Computed values

crystal & theory & remark & result \\
\hline
TiN(100) [Fm-3m] on top of WC(10-10) [P-6m2] & r2SCAN+rVV10 & - & work of separation 2.13 J/m²; shortest nearest-neighbor distance across the interface 2.17 Å; contact potential difference -2.64 eV \\
Sr₂Nb₅O₉(001) [P4/mmm] on top of BaHfN₂(001) [P4/nmm] & r2SCAN+rVV10 & - & shortest nearest-neighbor distance across the interface 2.17 Å; dipole potential step across the interface 2.23 eV \\
HoTl(100) [Pm-3m] on top of Co₂B(211) [I4/mcm] & r2SCAN+rVV10 & - & work of separation 4.33 J/m²; shortest nearest-neighbor distance across the interface 2.55 Å; contact potential difference -1.58 eV \\
LaNi₂(110) [Fd-3m] on top of Ru₂Si(010) [Pnma] & r2SCAN+rVV10 & - & work of separation 3.42 J/m²; shortest nearest-neighbor distance across the interface 2.25 Å; contact potential difference -2.59 eV \\
CaMg₂As₂(0001) [P-3m1] on top of WSe₂(0001) [P6₃/mmc] & r2SCAN+rVV10 & - & work of separation 0.383 J/m²; shortest nearest-neighbor distance across the interface 3.01 Å; dipole potential step across the interface -0.109 eV \\
In(001) [I4/mmm] on top of HfO₂(010) [Pbca] & r2SCAN+rVV10 & this method failed a lab check: work of separation & work of separation 0.759 J/m² \\
alpha-CdP₂ & HSE06 with spin-orbit coupling where it matters, at 300 K & - & valence-band DOS effective mass m_d* from HSE06 1.05 m_e \\
BiITe/BiOBr bilayer & r2SCAN+rVV10 with HSE06 band edges & - & ΔE_c (BiITe relative to BiOBr) 0.235 eV \\